Computed values

According to DFT-r2SCAN, Co substituting for Au (site 4 of 4) in Au9CuIn2 (P4/mmm) (1 in 18) (remark: doubtful) has a net μ_spin per cell of 1.827 μB.

According to r²SCAN+rVV10, Te substituting for Al in ScAlO3 perovskite (Pnma) (1 in 8) has a net μ_spin per cell of 1 μB and a highest spin magnetic moment among all atomic sites of 0.163 μB.

At the TASK level, a neutral missing Ga atom (next to 4 P) in monoclinic In4Ga2P5As (Pm, #6) (24-atom cell) (remark: doubtful: the moment doesn't fit the electron count, so bands are partly filled on this k-mesh) shows a net μ_spin per cell of 1.409 μB and a highest spin magnetic moment among all atomic sites of 0.320 μB.

At the DFT-HSE06 level, a S-for-O substitution (site 1 of 2) in rhombohedral MgMn2SnO6 (R3, #146) (1 in 24) shows a net μ_spin per cell of 32 μB and a highest spin magnetic moment among all atomic sites of 4.346 μB.

According to r²SCAN+D3(BJ), a Si-for-N substitution (next to 2 Sc and 3 Y) in orthorhombic YSc2N3 (Cmcm, #63) (1 in 18) has a net μ_spin per cell of 1 μB and a highest spin magnetic moment among all atomic sites of 0.340 μB.

According to DFT (LDA), MnCd7As16 (C2) (far pair) has a net μ_spin per cell of 9.922 μB and a highest spin magnetic moment among all atomic sites of 4.650 μB.

According to LMBJ, a Ga-for-Sn substitution in thoreaulite (Ta2SnO6) (1 in 4) has a net μ_spin per cell of 1 μB and a highest spin magnetic moment among all atomic sites of 0.466 μB.

At the r²SCAN+D3(BJ)-ATM level, N substituting for O (site 4 of 4) in SrGa2B2O7 (Cmcm) (3.57% N) shows a net μ_spin per cell of 1 μB and a highest spin magnetic moment among all atomic sites of 0.487 μB.

According to DFT-r2SCAN, neutral interstitial vanadium in trigonal SrVZnF6 (P312, #149) (27-atom cell) has a net μ_spin per cell of 12 μB and a highest spin magnetic moment among all atomic sites of 2.409 μB.

At the SOGGA level, a Sn-for-In substitution (12-fold site) in tetragonal DyCoIn5 (P4/mmm, #123) (1 in 20) (remark: doubtful) shows a net μ_spin per cell of 17.82 μB.

According to DFT-PBEsol, a Si-for-Li substitution (site 3 of 3) in rhombohedral Li7TaO6 (R3, #146) (3.57% Si) has a net μ_spin per cell of 1 μB.

At the DFT (LDA) level, a Nb-for-Si substitution in low cristobalite (SiO2) (25% Nb) shows a net μ_spin per cell of 1 μB and a highest spin magnetic moment among all atomic sites of 0.593 μB.

According to r²SCAN+rVV10, a P-for-S substitution in monoclinic LiTlSSe (C2, #5) (1 in 10) has a net μ_spin per cell of 1 μB and a highest spin magnetic moment among all atomic sites of 0.536 μB.

At the AM05 level, a Be-for-Sn substitution in alpha-PbO2-type SnO2 (Pbcn, #60) (1 in 8) shows a net μ_spin per cell of 2 μB and a highest spin magnetic moment among all atomic sites of 0.499 μB.

At the MVS level, a Na-for-Si substitution in orthorhombic Mg2SiO4 (Cmc2_1, #36) (1 in 6) shows a net μ_spin per cell of 3 μB and a highest spin magnetic moment among all atomic sites of 0.568 μB.

According to DFT (LDA), a B-for-Sn substitution in 2H-SnS2 (P-3m1, #164) (1 in 9) has a net μ_spin per cell of 0.998 μB and a highest spin magnetic moment among all atomic sites of 0.266 μB.